[GGA-PBEsol] LuCu2Si2 (I4/mmm), r2SCAN structure: mean Fermi velocity = 8.20 ×10⁵ m/s
[r²SCAN] B32 lithium aluminide, r2SCAN structure: mean Fermi velocity = 5.67 ×10⁵ m/s